SOGGA run on Sc4HfAl2 (R-3m) (remark: doubtful: it includes the strain energy of another functional's geometry) finished: formation energy = -0.2 eV per atom
RS-DDH run on LiNbO2 (P63/mmc), Ga substituting for Nb, 1 in 8 finished: computed gap between filled and empty levels = 0.586 eV
PBEsol run on Cr1 Pd14 V1 (P4/mmm), neutral vanadium antisite on the Pd site (site 3 of 5), 32-atom supercell (remark: doubtful) finished: density of states within about 0.4 eV of the Fermi level = 1.111 states/eV per atom, spin polarisation near the Fermi level = 4.86 %, net spin moment of the cell = 3.447 μB, largest spin moment on one atom = 2.692 μB
PBEsol run on CaAg2ZnF8 (C2/m), (010) surface, 6.9 Å film finished: ionization energy = 7.7 eV
PBEsol run on Ru4 V1 Zr5 (P4/mmm) (remark: not the ground state; doubtful) finished: bulk modulus = 182 GPa
LDA run on Cu1 Sn1 Zr1(010) surface (Pnma), 4.3 Å thin film finished: density of states within about 0.2 eV of the Fermi level = 0.792 states/eV per atom
HSE06 run on Pd5Bi2 (P-1), neutral Pd-on-Bi antisite (11-fold site), 28-atom cell finished: density of states within about 0.4 eV of the Fermi level = 0.387 states/eV per atom
optB86b-vdW run on Cd5 Mg1 S2 Te4 (P1), V_Te× (site 2 of 4), pure-element reservoirs, 24-atom supercell (remark: doubtful: it includes the strain energy of another functional's geometry) finished: formation energy = 1.8 eV